Computed values

Crystal & Symmetry & Case & Functional & Remark & Result \\
\hline
Ag$_{2}$Au & #139 & +2% (001) biaxial strain & EAM (force field) & - & energy difference ΔE with respect to the unstrained lattice 3.562 meV/atom; average in-plane stress (σ$_{xx}$ + σ$_{yy}$)/2 (tensile > 0) 1.578 GPa \\
GeHf$_{2}$ & #140 & -2% (001) biaxial strain & DFT-HSE06 & doubtful & energy difference ΔE with respect to the unstrained lattice 12.45 meV/atom \\
O$_{6}$PtSrTe & #149 & (0001) biaxial strain, ε$_{∥}$ = -4.5%, ε$_{⊥}$ = 0 & DFT (LDA) & - & energy difference ΔE with respect to the unstrained lattice 69.83 meV/atom; average in-plane stress (σ$_{xx}$ + σ$_{yy}$)/2 (tensile > 0) -19.69 GPa \\
Pb$_{3}$Se$_{4}$Sn & #166 & (0001) biaxial strain, ε$_{∥}$ = -3%, ε$_{⊥}$ = 0 & DFT-HSE06 & - & energy difference ΔE with respect to the unstrained lattice 20.04 meV/atom; average in-plane stress (σ$_{xx}$ + σ$_{yy}$)/2 (tensile > 0) -3.869 GPa \\